Computed values

rhombohedral zinc tin antimonide (ZnSnSb$_2$) (space group R3m), temperature: 300, doping: 20 by DFT-r2SCAN -> calculated band gap with SOC (negative for band overlap) -0.41 eV